Calculated properties

La$_2$PtAu [R$\bar{3}$m, No. 166] / HSE06 / c$_{13}$ 53.95 GPa / c$_{33}$ 83.35 GPa / c$_{44}$ 26.99 GPa / Hill-averaged Poisson ratio 0.348 / longitudinal sound velocity v$_l$ (polycrystalline) 3.088 km/s / transverse sound velocity v$_t$ of the polycrystalline aggregate 1.490 km/s
Na$_2$MgHgF$_6$ [R3, No. 146], +1% uniaxial strain along [1-100] / HSEsol / calculated bandgap energy 4.91 eV
LiK2BiI6 [R3] / PBEsol / volumetric mass density 4.379 g/cm^3 / mean nearest-neighbour distance 3.076 angstrom / lattice constant a 8.275 angstrom / lattice parameter c 20.25 angstrom / mean bond length between the I site and its 2 nearest neighbours 3.023 angstrom
Lu$_3$RhNi$_2$ [P4/mmm, No. 123] / SevenNet-l3i5 (machine-learned potential) / bulk modulus K 101 GPa
K$_2$ZnCdSTe$_2$ [Cm, No. 8] / r²SCAN / ε(0) 11.1
W$_4$C$_2$SiGe [P$\bar{6}$m2, No. 187] / r²SCAN / V/N 13.1 Å³ per atom
RuCu2 [I4/mmm] / HSE06 / mean density of states in a window of roughly ±0.2 eV centred on E$_F$ 0.532 states/eV per atom / average Fermi velocity 5.675 10⁵ m/s
CaLiPb [I4/mmm, No. 139] / PBEsol / lowest optical phonon frequency at Γ (imaginary shown as negative) 40.29 cm^-1